DFT-r2SCAN gives a Zn atom (neighbours O at 1.91, 1.92, 1.93 and 2.16 Å; nearest metal Zn at 2.71 Å; 2.91 Å from the defect) at an O vacancy (charge +2; the missing O was bonded to 3 In and 1 Zn; nearest metals In at 2.3 Å, In at 2.5 Å, In at 2.6 Å, In at 2.8 Å and Zn at 2.9 Å) in In-Zn-O in the amorphous phase (In:Zn at. ratio 2:1) (remark: such values missed their lab check; a learned potential made the glass; includes a lasting rearrangement of the glass) a quadrupole coupling C_Q of ⁶⁷Zn of 26.3 MHz and a field-gradient asymmetry η of 0.45.
DFT-r2SCAN gives a Zn atom (bonded to 4 O; to 5 O without the defect; 2.26 Å from the defect) at an O vacancy holding two H (charge +2; as one H on metal and a hydroxyl; the missing O was bonded to 1 Ga and 3 Zn; nearest metals Ga at 1.7 Å, Zn at 2.3 Å, Zn at 2.8 Å, Zn at 3.0 Å and Zn at 3.4 Å) in Ga-Zn-O in the amorphous phase (Ga:Zn at. ratio 1:2) (remark: such values missed their lab check; a learned potential made the glass) a quadrupole coupling C_Q of ⁶⁷Zn of -27.9 MHz and a field-gradient asymmetry η of 0.58.
LAK on r2SCAN geometries predicts that a Zn atom (bonded to 4 O at 1.95 to 2.03 Å) (the lower in coupling of 2 such) in In-Zn-O in the amorphous phase (In:Zn at. ratio 1:5) (defect-free, melt-quenched sample 4) (remark: such values missed their lab check; a learned potential made the glass) has a quadrupole coupling C_Q of ⁶⁷Zn of -10.3 MHz.
LAK on r2SCAN geometries predicts that a Zn atom (bonded to 5 O at 1.91 to 2.39 Å) in amorphous phase of In-Ga-Zn-O with 2:1:3 cation stoichiometry (defect-free, melt-quenched sample 7) (remark: such values missed their lab check; a learned potential made the glass) has a quadrupole coupling C_Q of ⁶⁷Zn of -19.8 MHz.
DFT-r2SCAN gives a Zn atom (bonded to 5 O; 2.66 Å from the defect) at an O vacancy holding two H (charge 0; as two H on metals; the missing O was bonded to 2 Ga and 1 Zn; nearest metals Ga at 1.8 Å, Ga at 1.9 Å, Zn at 2.4 Å, Zn at 2.6 Å and Ga at 3.4 Å) in Ga-Zn-O in the amorphous phase (Ga:Zn at. ratio 1:1) (remark: such values missed their lab check; a learned potential made the glass; includes a lasting rearrangement of the glass) a quadrupole coupling C_Q of ⁶⁷Zn of 23.1 MHz and a field-gradient asymmetry η of 0.55.
HSE06 on r2SCAN geometries predicts that a Zn atom (bonded to 3 O and 1 H; to 4 O without the defect; 1.93 Å from the defect) at an O vacancy holding one H (charge +1; as H on metal; the missing O was bonded to 1 Ga and 3 Zn; nearest metals Ga at 1.8 Å, Zn at 2.0 Å, Zn at 2.5 Å, Zn at 2.7 Å and Ga at 3.2 Å) in Ga-Zn-O in the amorphous phase (Ga:Zn at. ratio 1:5) (remark: such values missed their lab check; a learned potential made the glass) has a quadrupole coupling C_Q of ⁶⁷Zn of -40.1 MHz.
DFT-r2SCAN predicts that a Zn atom (bonded to 4 O; to 5 O without the defect; 3.13 Å from the defect) at interstitial H (charge +1; as a hydroxyl; nearest metals Ga at 2.4 Å, Zn at 2.6 Å, Zn at 2.6 Å, Ga at 2.8 Å and Zn at 3.1 Å) in amorphous phase of In-Ga-Zn-O with 1:3:6 cation stoichiometry (remark: such values missed their lab check; a learned potential made the glass) has a quadrupole coupling C_Q of ⁶⁷Zn of 15.2 MHz and a field-gradient asymmetry η of 0.79.
HSE06 on r2SCAN geometries gives a Zn atom (bonded to 3 O and 1 H; to 4 O without the defect; 1.65 Å from the defect) at an O vacancy holding one H (charge -1; as H on metal; the missing O was bonded to 2 In and 2 Zn; nearest metals Zn at 1.8 Å, Zn at 2.0 Å, In at 2.1 Å, In at 2.6 Å and Zn at 3.8 Å) in amorphous InGaZnO4 (remark: such values missed their lab check; a learned potential made the glass; it may ionize in a larger cell; metals trap two of the electrons, and in HSE06 such forms are almost never as stable as charge +1; the sign means little, as η is near 1) a quadrupole coupling C_Q of ⁶⁷Zn of 21.2 MHz.
LAK on r2SCAN geometries gives a Zn atom (bonded to 4 O at 1.88 to 2.06 Å) in amorphous In-Ga-Zn oxide (In:Ga:Zn = 5:1:6) (defect-free, quenched sample 5) (remark: such values missed their lab check; a learned potential made the glass) a quadrupole coupling C_Q of ⁶⁷Zn of -25.9 MHz.
HSE06 on r2SCAN geometries predicts that a Zn atom (bonded to 5 O; to 4 O without the defect; 3.86 Å from the defect) at an O vacancy holding two H (charge 0; as two H on metals; the missing O was bonded to 2 In and 1 Zn; nearest metals Zn at 1.8 Å, In at 1.9 Å, In at 2.4 Å, In at 3.1 Å and Zn at 3.6 Å) in amorphous In-Zn oxide (In:Zn = 1:2) (remark: such values missed their lab check; a learned potential made the glass) has a quadrupole coupling C_Q of ⁶⁷Zn of -20.4 MHz.
DFT-r2SCAN predicts that a Zn atom (bonded to 3 O; to 4 O without the defect; 1.55 Å from the defect) at an O vacancy (charge 0; the missing O was bonded to 1 In and 3 Zn; nearest metals Zn at 1.6 Å, Zn at 1.8 Å, Zn at 1.8 Å, In at 2.6 Å and Zn at 3.1 Å) in In-Zn-O in the amorphous phase (In:Zn at. ratio 1:3) (remark: such values missed their lab check; a learned potential made the glass) has a quadrupole coupling C_Q of ⁶⁷Zn of 13.0 MHz and a field-gradient asymmetry η of 0.86.
DFT-r2SCAN predicts that a Zn atom (bonded to 5 O; 2.97 Å from the defect) at interstitial H (charge -1; as H on metal; nearest metals In at 1.8 Å, In at 2.1 Å, Zn at 3.0 Å, In at 3.1 Å and In at 3.4 Å) in amorphous phase of In-Ga-Zn-O with 4:1:1 cation stoichiometry (remark: such values missed their lab check; a learned potential made the glass; usually not the lowest form at this charge) has a quadrupole coupling C_Q of ⁶⁷Zn of 20.7 MHz and a field-gradient asymmetry η of 0.87.
DFT-r2SCAN gives a Zn atom (bonded to 4 O; 3.81 Å from the defect) at an O vacancy (charge 0; the missing O was bonded to 4 Zn; nearest metals Zn at 1.6 Å, Zn at 1.7 Å, Zn at 1.8 Å, Zn at 1.8 Å and Ga at 3.5 Å) in amorphous phase of In-Ga-Zn-O with 1:1:4 cation stoichiometry (remark: such values missed their lab check; a learned potential made the glass) a quadrupole coupling C_Q of ⁶⁷Zn of -29.7 MHz and a field-gradient asymmetry η of 0.65.
LAK on r2SCAN geometries predicts that a Zn atom (neighbours O at 1.92, 1.93 and 1.95 Å; H at 1.71 Å; nearest metal Ga at 3.12 Å; 1.71 Å from the defect) at an O vacancy holding one H (charge +1; as H on metal; the missing O was bonded to 2 In, 1 Ga and 1 Zn; nearest metals Zn at 2.0 Å, In at 2.2 Å, In at 2.3 Å, Ga at 2.5 Å and In at 3.3 Å) in amorphous phase of In-Ga-Zn-O with 1:2:1 cation stoichiometry (remark: such values missed their lab check; a learned potential made the glass) has a quadrupole coupling C_Q of ⁶⁷Zn of 13.6 MHz and a field-gradient asymmetry η of 0.60.
LAK on r2SCAN geometries predicts that a Zn atom (bonded to 4 O at 1.91 to 2.04 Å) in In-Zn-O in the amorphous phase (In:Zn at. ratio 5:1) (defect-free, melt-quenched sample 4) (remark: such values missed their lab check; a learned potential made the glass) has a quadrupole coupling C_Q of ⁶⁷Zn of 29.6 MHz.
HSE06 on r2SCAN geometries gives a Zn atom (bonded to 4 O; 3.99 Å from the defect) at an O vacancy with one H 3.4 Å away (charge -1; as H on metal; the missing O was bonded to 3 In and 1 Zn; the metals nearest to the vacant site are Zn at 1.6 Å, In at 1.9 Å, In at 1.9 Å, In at 2.8 Å and In at 3.4 Å) in In-Zn-O in the amorphous phase (In:Zn at. ratio 1:1) (remark: such values missed their lab check; a learned potential made the glass; it may ionize in a larger cell; metals trap two of the electrons, and in HSE06 such forms are almost never as stable as charge +1; the sign means little, as η is near 1) a quadrupole coupling C_Q of ⁶⁷Zn of 16.3 MHz.
DFT-r2SCAN predicts that a Zn atom (neighbours O at 1.92, 1.92 and 1.96 Å; H at 1.62 Å; nearest metal Ga at 2.85 Å; 1.62 Å from the defect) at interstitial H (charge -1; as H on metal; nearest metals Zn at 1.6 Å, Ga at 1.8 Å, Ga at 2.7 Å, Ga at 2.8 Å and Ga at 2.8 Å) in Ga-Zn-O in the amorphous phase (Ga:Zn at. ratio 5:1) (remark: such values missed their lab check; a learned potential made the glass; usually not the lowest form at this charge; the sign means little, as η is near 1) has a quadrupole coupling C_Q of ⁶⁷Zn of -9.2 MHz and a field-gradient asymmetry η of 0.93.